Calculated properties

orthorhombic K5(CN2)2(NH2) [Pccn] | derived from HSE06, and from the study of self-trapping (r2SCAN+rVV10, with the carrier's self-interaction removed), with any spin-orbit correction | calculated band gap (including any spin-orbit correction) minus the self-trapped hole level depth 2.79 eV
Na3AgAl4O8 [P-4] | derived from HSE06, and from the study of self-trapping (r2SCAN, with the carrier's self-interaction removed), with any spin-orbit correction | calculated band gap (including any spin-orbit correction) minus the self-trapped hole level depth 1.83 eV
monoclinic NaAgAl2F8 [P21/c] | derived from HSE06, and from the study of self-trapping (r2SCAN, with the carrier's self-interaction removed), with any spin-orbit correction | calculated band gap (including any spin-orbit correction) minus the self-trapped hole level depth 1.13 eV
monoclinic C6H5O3N [P21] | derived from HSE06, and from the study of self-trapping (r2SCAN+rVV10, with the carrier's self-interaction removed), with any spin-orbit correction | calculated band gap (including any spin-orbit correction) minus the self-trapped hole level depth 1.87 eV